Calculated properties

Formula & System & Method & Remark & Result \\
\hline
4H-silicon carbide & Be$_{Si}$-P$_{Si}$ associate, 4H polytype, charge -1, on the Si site with 4 C at 1.88 to 1.89 Å and the Si site with 4 C at 1.89 to 1.90 Å, atom: Be with 4 C at 1.87 to 1.97 Å, part of the defect & r2SCAN ΔSCF & such values missed their lab check, which had only other elements & Be 1s core-level binding energy shift relative to substitutional Be on the Si site in charge state -2 0.49 eV \\
gallium nitride & P$_{N}$-Be$_{i}$ associate, charge +2, atom: Be with 3 N at 1.70 Å and 6 Ga at 2.27 to 2.59 Å, part of the defect & HSE06 ΔSCF on r2SCAN geometries & such values missed their lab check, which had only other elements & Be 1s core-level binding energy shift relative to substitutional Be on the Ga site in charge state -1 3.08 eV \\